DFT results

a-InGaO (In:Ga = 2:1), O atom (bonded to 3 In; 3.93 Å from the defect) at an O vacancy holding one H (charge +1; as H on metal; the missing O was bonded to 1 In and 2 Ga; nearest metals Ga at 1.9 Å, Ga at 2.5 Å, In at 2.6 Å, In at 2.9 Å and Ga at 3.6 Å) by HSE06 on r2SCAN geometries (remark: such values missed their lab check; a learned potential made the glass) => quadrupole coupling C_Q of ¹⁷O 4.22 MHz
a-GaZnO (Ga:Zn = 1:1), O atom (bonded to 1 Ga and 2 Zn; 3.65 Å from the defect) at interstitial H (charge -1; as a hydroxyl; nearest metals Zn at 2.5 Å, Ga at 2.6 Å, Ga at 2.6 Å, Zn at 2.7 Å and Zn at 2.9 Å) by LAK on r2SCAN geometries (remark: such values missed their lab check; a learned potential made the glass; metals trap two of the electrons) => quadrupole coupling C_Q of ¹⁷O 4.97 MHz
amorphous indium gallium zinc oxide with an atomic ratio of In:Ga:Zn = 1:4:1, O atom (neighbours Ga at 1.91 Å (which has 5 O), Zn at 2.12 Å (4 O), In at 2.12 Å (5 O), In at 2.37 Å (6 O); 2.41 Å from the defect) at an O vacancy (charge +2; the missing O was bonded to 2 Ga and 1 Zn; nearest metals Ga at 1.9 Å, Zn at 2.1 Å, Ga at 2.6 Å, Ga at 3.4 Å and Ga at 3.4 Å) by HSE06 on r2SCAN geometries (remark: such values missed their lab check; a learned potential made the glass; includes a lasting rearrangement of the glass) => quadrupole coupling C_Q of ¹⁷O 2.75 MHz, field-gradient asymmetry η 0.44
amorphous In-Ga-Zn oxide (In:Ga:Zn = 3:2:1), O atom (bonded to 2 In, 1 Ga and 1 Zn at 1.97 to 2.19 Å), defect-free, quenched sample 6 by HSE06 on r2SCAN geometries (remark: such values missed their lab check; a learned potential made the glass) => quadrupole coupling C_Q of ¹⁷O 1.84 MHz
amorphous In-Ga oxide (In:Ga = 1:5), O atom (bonded to 3 Ga at 1.83 to 2.01 Å), defect-free, quenched sample 3 by r²SCAN (remark: such values missed their lab check; a learned potential made the glass) => quadrupole coupling C_Q of ¹⁷O 5.21 MHz, field-gradient asymmetry η 0.70
a-InZnO (In:Zn = 1:2), O atom (bonded to 2 In and 2 Zn at 1.92 to 2.40 Å), sample 4, generated by quenching, no defect introduced by HSE06 on r2SCAN geometries (remark: such values missed their lab check; a learned potential made the glass) => quadrupole coupling C_Q of ¹⁷O -2.27 MHz
a-InZnO (In:Zn = 5:1), O atom (bonded to 3 In and 1 Zn; 2.94 Å from the defect) at interstitial H (charge -1; as a hydroxyl; nearest metals Zn at 2.4 Å, Zn at 2.4 Å, Zn at 2.5 Å, In at 2.5 Å and In at 3.1 Å) by HSE06 on r2SCAN geometries (remark: such values missed their lab check; a learned potential made the glass; metals trap two of the electrons, and in HSE06 such forms are almost never as stable as charge +1; includes a lasting rearrangement of the glass) => quadrupole coupling C_Q of ¹⁷O -3.37 MHz
a-GaZnO (Ga:Zn = 5:1), O atom (bonded to 3 Ga; 2.79 Å from the defect) at an O vacancy holding one H (charge +1; as H on metal; the missing O was bonded to 3 Ga; nearest metals Ga at 1.9 Å, Ga at 2.0 Å, Ga at 2.1 Å, Ga at 3.0 Å and Ga at 3.5 Å) by HSE06 on r2SCAN geometries (remark: such values missed their lab check; a learned potential made the glass) => quadrupole coupling C_Q of ¹⁷O 5.65 MHz
melt-quenched amorphous InGaZnO4 (quench rate 3 K/ps), O atom (bonded to 2 In and 1 Ga; 3.76 Å from the defect) at an O vacancy with one H 2.2 Å away (charge -1; as H on metal; the missing O was bonded to 2 Ga and 1 Zn; the metals nearest to the vacant site are Ga at 1.6 Å, Ga at 1.6 Å, Zn at 2.1 Å, Ga at 3.2 Å and Zn at 3.4 Å) by r²SCAN (remark: such values missed their lab check; a learned potential made the glass; metals trap two of the electrons, and in HSE06 such forms are almost never as stable as charge +1) => quadrupole coupling C_Q of ¹⁷O 5.30 MHz, field-gradient asymmetry η 0.18
amorphous indium gallium zinc oxide with an atomic ratio of In:Ga:Zn = 2:3:1, O atom (bonded to 2 In, 1 Ga and 1 Zn; 3.40 Å from the defect) at an O vacancy (charge 0; the missing O was bonded to 2 In and 2 Ga; nearest metals Ga at 1.6 Å, In at 1.8 Å, In at 2.5 Å, Ga at 2.8 Å and Zn at 2.9 Å) by r²SCAN (remark: such values missed their lab check; a learned potential made the glass) => quadrupole coupling C_Q of ¹⁷O 1.87 MHz, field-gradient asymmetry η 0.14
a-GaZnO (Ga:Zn = 1:2), O atom (bonded to 4 Zn; 4.00 Å from the defect) at interstitial H (charge -1; as a hydroxyl; nearest metals Zn at 2.2 Å, Zn at 2.4 Å, Zn at 2.4 Å, Zn at 2.4 Å and Zn at 2.7 Å) by HSE06 on r2SCAN geometries (remark: such values missed their lab check; a learned potential made the glass; metals trap two of the electrons, and in HSE06 such forms are almost never as stable as charge +1; includes a lasting rearrangement of the glass) => quadrupole coupling C_Q of ¹⁷O 3.79 MHz
a-InZnO (In:Zn = 2:1), O atom (bonded to 3 In and 1 Zn at 1.93 to 2.55 Å), sample 3, generated by quenching, no defect introduced by HSE06 on r2SCAN geometries (remark: such values missed their lab check; a learned potential made the glass) => quadrupole coupling C_Q of ¹⁷O 3.26 MHz
amorphous In-Zn oxide (In:Zn = 1:3), O atom (bonded to 1 In and 3 Zn at 1.91 to 2.13 Å), defect-free, quenched sample 7 by r²SCAN (remark: such values missed their lab check; a learned potential made the glass; the sign means little, as η is near 1) => quadrupole coupling C_Q of ¹⁷O -1.95 MHz, field-gradient asymmetry η 0.95
amorphous Ga-Zn oxide (Ga:Zn = 1:5), O atom (bonded to 4 Zn; 2.94 Å from the defect) at an O vacancy holding one H (charge +1; as H on metal; the missing O was bonded to 1 Ga and 3 Zn; nearest metals Zn at 1.7 Å, Zn at 2.1 Å, Zn at 2.2 Å, Ga at 3.0 Å and Zn at 3.4 Å) by LAK on r2SCAN geometries (remark: such values missed their lab check; a learned potential made the glass) => quadrupole coupling C_Q of ¹⁷O -0.58 MHz
amorphous indium gallium zinc oxide with an atomic ratio of In:Ga:Zn = 10:1:1, O atom (bonded to 4 In; 3.61 Å from the defect) at interstitial H (charge -1; as a hydroxyl; nearest metals In at 2.7 Å, In at 2.8 Å, In at 2.8 Å, In at 3.0 Å and In at 3.0 Å) by r²SCAN (remark: such values missed their lab check; a learned potential made the glass; metals trap two of the electrons, and in HSE06 such forms are almost never as stable as charge +1; includes a lasting rearrangement of the glass) => quadrupole coupling C_Q of ¹⁷O -1.71 MHz, field-gradient asymmetry η 0.82
a-InGaO (In:Ga = 1:2), O atom (bonded to 3 Ga at 1.86 to 2.06 Å), sample 7, generated by quenching, no defect introduced by HSE06 on r2SCAN geometries (remark: such values missed their lab check; a learned potential made the glass; the sign means little, as η is near 1) => quadrupole coupling C_Q of ¹⁷O 4.64 MHz